DFT results

KCuP2Se5 [P21/c] by r2SCAN+rVV10 shifted to the HSE06 gap → refractive index in the long-wavelength limit 2.56, high-frequency relative permittivity 6.57, real refractive index (589 nm) 2.82, zero-frequency electronic birefringence Δn(0) 0.159, double refraction for 589 nm light 0.262, optical absorption edge at 1 μm⁻¹ (direct transitions only) 2.37 eV
NpSnCl5 [P21/m] by r2SCAN+rVV10 shifted to the HSE06 gap → refractive index in the long-wavelength limit 2.00, high-frequency relative permittivity 4.00, real refractive index (589 nm) 2.06, zero-frequency electronic birefringence Δn(0) 0.089, double refraction for 589 nm light 0.108, Abbe number 20
CsBe2SbBr8 [R-3] by r2SCAN+rVV10 shifted to the HSE06 gap → refractive index in the long-wavelength limit 2.08, high-frequency relative permittivity 4.34, real refractive index (589 nm) 2.20, zero-frequency electronic birefringence Δn(0) 0.021, double refraction for 589 nm light 0.030, Abbe number 11
Mg2Be3(PO4)3(OH)·6H2O [P63] by r2SCAN shifted to the HSE06 gap → refractive index in the long-wavelength limit 1.54, high-frequency relative permittivity 2.37, real refractive index (589 nm) 1.55, zero-frequency electronic birefringence Δn(0) 0.005, double refraction for 589 nm light 0.005, Abbe number 92
Tb3Au3Sb4 [I-43d] by r2SCAN shifted to the HSE06 gap (remark: 4f levels left out) → refractive index in the long-wavelength limit 4.60, high-frequency relative permittivity 21.1, real refractive index (589 nm) 5.22, optical absorption edge at 1 μm⁻¹ (direct transitions only) 1.25 eV, calculated absorption onset energy minus bandgap 0.31 eV, optical absorption edge at 10 μm⁻¹ (direct transitions only) 1.61 eV
BaAlH5 [Pna21] by r2SCAN shifted to the HSE06 gap → refractive index in the long-wavelength limit 2.03, high-frequency relative permittivity 4.14, real refractive index (589 nm) 2.11, zero-frequency electronic birefringence Δn(0) 0.010, double refraction for 589 nm light 0.008, Abbe number 19
AgAsSe2 [R-3] by r2SCAN+rVV10 shifted to the HSE06 gap → refractive index in the long-wavelength limit 3.16, high-frequency relative permittivity 9.96, real refractive index (589 nm) 3.72, zero-frequency electronic birefringence Δn(0) 0.421, double refraction for 589 nm light 0.582, optical absorption edge at 1 μm⁻¹ (direct transitions only) 1.85 eV
Cs2SbCl7 [Fm-3m] by r2SCAN+rVV10 shifted to the HSE06 gap → refractive index in the long-wavelength limit 2.26, high-frequency relative permittivity 5.12, real refractive index (589 nm) 4.11, optical absorption edge at 1 μm⁻¹ (direct transitions only) 1.81 eV, calculated absorption onset energy minus bandgap 0.46 eV, optical absorption edge at 10 μm⁻¹ (direct transitions only) 1.95 eV
Sr2CuUS5 [Cmc21] by r2SCAN shifted to the HSE06 gap → refractive index in the long-wavelength limit 2.58, high-frequency relative permittivity 6.63, real refractive index (589 nm) 2.73, zero-frequency electronic birefringence Δn(0) 0.269, double refraction for 589 nm light 0.374, optical absorption edge at 1 μm⁻¹ (direct transitions only) 1.18 eV
AuCl5 [Cmcm] by r2SCAN+rVV10 shifted to the HSE06 gap → refractive index in the long-wavelength limit 2.22, high-frequency relative permittivity 4.95, real refractive index (589 nm) 2.45, zero-frequency electronic birefringence Δn(0) 0.147, double refraction for 589 nm light 0.279, optical absorption edge at 1 μm⁻¹ (direct transitions only) 2.32 eV
CaMoON2 [P1] by r2SCAN shifted to the HSE06 gap → refractive index in the long-wavelength limit 2.94, high-frequency relative permittivity 8.67, real refractive index (589 nm) 3.31, zero-frequency electronic birefringence Δn(0) 0.296, double refraction for 589 nm light 0.479, optical absorption edge at 1 μm⁻¹ (direct transitions only) 1.75 eV
C12H13NO3S [P21] by r2SCAN+rVV10 shifted to the HSE06 gap → refractive index in the long-wavelength limit 1.71, high-frequency relative permittivity 2.92, real refractive index (589 nm) 1.74, zero-frequency electronic birefringence Δn(0) 0.073, double refraction for 589 nm light 0.083, Abbe number 29
CrWF6 [R-3] by r2SCAN+U shifted to the HSE06 gap → refractive index in the long-wavelength limit 1.68, high-frequency relative permittivity 2.83, real refractive index (589 nm) 1.73, zero-frequency electronic birefringence Δn(0) 0.024, double refraction for 589 nm light 0.033, optical absorption edge at 1 μm⁻¹ (direct transitions only) 3.32 eV
Cs2TaSBr5 [I4mm] by r2SCAN+rVV10 shifted to the HSE06 gap → refractive index in the long-wavelength limit 2.01, high-frequency relative permittivity 4.04, real refractive index (589 nm) 2.11, zero-frequency electronic birefringence Δn(0) 0.083, double refraction for 589 nm light 0.100, Abbe number 13
C19H15N3O2 [P-1] by r2SCAN+rVV10 shifted to the HSE06 gap → refractive index in the long-wavelength limit 1.90, high-frequency relative permittivity 3.60, real refractive index (589 nm) 2.03, zero-frequency electronic birefringence Δn(0) 0.470, double refraction for 589 nm light 0.601, optical absorption edge at 1 μm⁻¹ (direct transitions only) 2.69 eV
Rb2Y2Se3S [P3m1] by r2SCAN+rVV10 shifted to the HSE06 gap → refractive index in the long-wavelength limit 2.22, high-frequency relative permittivity 4.93, real refractive index (589 nm) 2.34, zero-frequency electronic birefringence Δn(0) 0.085, double refraction for 589 nm light 0.115, Abbe number 13
Tl3SmAc2Se6 [C2/m] by r2SCAN+rVV10 shifted to the HSE06 gap → refractive index in the long-wavelength limit 2.65, high-frequency relative permittivity 7.01, real refractive index (589 nm) 2.90, zero-frequency electronic birefringence Δn(0) 0.016, double refraction for 589 nm light 0.028, optical absorption edge at 1 μm⁻¹ (direct transitions only) 2.83 eV
Rb2TlAs [P21/m] by r2SCAN+rVV10 shifted to the HSE06 gap → refractive index in the long-wavelength limit 2.91, high-frequency relative permittivity 8.48, real refractive index (589 nm) 2.79, zero-frequency electronic birefringence Δn(0) 0.970, double refraction for 589 nm light 0.133, optical absorption edge at 1 μm⁻¹ (direct transitions only) 0.95 eV
Ca2P2O7 [C2/m] by r2SCAN shifted to the HSE06 gap → refractive index in the long-wavelength limit 1.61, high-frequency relative permittivity 2.58, real refractive index (589 nm) 1.62, zero-frequency electronic birefringence Δn(0) 0.022, double refraction for 589 nm light 0.023, Abbe number 78 [expt.: Ca2P2O7 (phase not stated): refractive index 1.585 (at 589 nm)]
AgSCl5 [Imma] by r2SCAN+rVV10 shifted to the HSE06 gap → refractive index in the long-wavelength limit 2.38, high-frequency relative permittivity 5.67, real refractive index (589 nm) 2.99, zero-frequency electronic birefringence Δn(0) 0.534, double refraction for 589 nm light 1.010, optical absorption edge at 1 μm⁻¹ (direct transitions only) 2.01 eV
MnWO3 [R-3] by r2SCAN+U shifted to the HSE06 gap → refractive index in the long-wavelength limit 2.52, high-frequency relative permittivity 6.36, real refractive index (589 nm) 2.06, zero-frequency electronic birefringence Δn(0) 0.294, double refraction for 589 nm light 0.371, optical absorption edge at 1 μm⁻¹ (direct transitions only) 0.98 eV
Ba2CaMnFe2F14 [C2/c] by r2SCAN+U shifted to the HSE06 gap → refractive index in the long-wavelength limit 1.58, high-frequency relative permittivity 2.48, real refractive index (589 nm) 1.61, zero-frequency electronic birefringence Δn(0) 0.027, double refraction for 589 nm light 0.057, optical absorption edge at 1 μm⁻¹ (direct transitions only) 2.74 eV
Ga2S3 [Cm] by r2SCAN+rVV10 shifted to the HSE06 gap → refractive index in the long-wavelength limit 2.26, high-frequency relative permittivity 5.11, real refractive index (589 nm) 2.36, zero-frequency electronic birefringence Δn(0) 0.067, double refraction for 589 nm light 0.067, optical absorption edge at 1 μm⁻¹ (direct transitions only) 2.91 eV [expt.: Ga2S3 (β, monoclinic, Cc): size of the birefringence 0.0239 (single crystal); Ga2S3 (γ, F-43m): electronic permittivity 5.8 (298 K, infrared reflectivity)]
BaSbO2At [Cmcm] by r2SCAN shifted to the HSE06 gap + SOC → refractive index in the long-wavelength limit 2.19, high-frequency relative permittivity 4.78, real refractive index (589 nm) 2.29, zero-frequency electronic birefringence Δn(0) 0.077, double refraction for 589 nm light 0.075, Abbe number 15
TlNiInF6 [P312] by r2SCAN+U shifted to the HSE06 gap → refractive index in the long-wavelength limit 1.57, high-frequency relative permittivity 2.45, real refractive index (589 nm) 1.59, zero-frequency electronic birefringence Δn(0) 0.005, double refraction for 589 nm light 0.004, Abbe number 40
Rb3CuCd2F9 [C2/m] by r2SCAN shifted to the HSE06 gap → refractive index in the long-wavelength limit 1.49, high-frequency relative permittivity 2.22, real refractive index (589 nm) 1.50, zero-frequency electronic birefringence Δn(0) 0.012, double refraction for 589 nm light 0.013, Abbe number 78
Sr(AsF3)(AsF6)2 [P212121] by r2SCAN shifted to the HSE06 gap → refractive index in the long-wavelength limit 1.40, high-frequency relative permittivity 1.95, real refractive index (589 nm) 1.41, zero-frequency electronic birefringence Δn(0) 0.010, double refraction for 589 nm light 0.011, Abbe number 76
C13H16N2S [P-1] by r2SCAN+rVV10 shifted to the HSE06 gap → refractive index in the long-wavelength limit 1.75, high-frequency relative permittivity 3.08, real refractive index (589 nm) 1.80, zero-frequency electronic birefringence Δn(0) 0.196, double refraction for 589 nm light 0.221, Abbe number 25
Tl3Tm2YS6 [C2/m] by r2SCAN+rVV10 shifted to the HSE06 gap → refractive index in the long-wavelength limit 2.59, high-frequency relative permittivity 6.69, real refractive index (589 nm) 2.77, zero-frequency electronic birefringence Δn(0) 0.094, double refraction for 589 nm light 0.118, optical absorption edge at 1 μm⁻¹ (direct transitions only) 3.31 eV
SiO2 [P1] by r2SCAN shifted to the HSE06 gap → refractive index in the long-wavelength limit 1.46, high-frequency relative permittivity 2.12, real refractive index (589 nm) 1.46, zero-frequency electronic birefringence Δn(0) 0.001, double refraction for 589 nm light 0.001, Abbe number 90 [expt.: SiO2 (amorphous): electronic permittivity 2.25; SiO2 (quartz (amethyst), P3121): size of the birefringence 0.009 (single crystal); SiO2 (quartz, P3121): refractive index 1.553 (at 589.3 nm, 293 K)]
K11Cd2Sb5 [P-1] by r2SCAN+rVV10 shifted to the HSE06 gap → refractive index in the long-wavelength limit 2.63, high-frequency relative permittivity 6.92, real refractive index (589 nm) 3.26, zero-frequency electronic birefringence Δn(0) 0.262, double refraction for 589 nm light 0.402, optical absorption edge at 1 μm⁻¹ (direct transitions only) 1.34 eV
PaGeMoO6 [P-31c] by r2SCAN+U shifted to the HSE06 gap → refractive index in the long-wavelength limit 2.18, high-frequency relative permittivity 4.74, real refractive index (589 nm) 2.25, zero-frequency electronic birefringence Δn(0) 0.135, double refraction for 589 nm light 0.145, Abbe number 22